First-principles data

r2SCAN+rVV10 gives the band of the Si-H stretch of SiH3 bonded to Si (2 modes per cell) at the reacting site after the step Si2H6(g) → Si2H5* + H* (at two bonded surface atoms (bare Si and bare Si)) on otherwise H-covered Si(110) (1.3 nm² cell) (remark: not checked against measurements; this method's intensities are noisy on Si and Ge, and weak ones by twofold or more; the product may have lower forms) an infrared intensity per cell for polarization perpendicular to the surface of 67 km/mol. r2SCAN+rVV10 predicts that the band of the O-C stretch of CH3 bonded to O (mixed with the skeletal bend at Si bonded to C and three O; Si-O stretch of O bonded to C and Si; the higher in wavenumber of 2 such; one mode per cell) at the reacting site after the step O-H* + SiPh(OMe)3 → O-SiPh(OMe)2* + MeOH on amorphous SiO2 with 4.1 OH per nm² (1.5 nm² cell) (remark: not checked against measurements; one small patch, and a learned potential made the glass; the product may have lower forms) has an infrared intensity per cell for polarization perpendicular to the surface of 71 km/mol.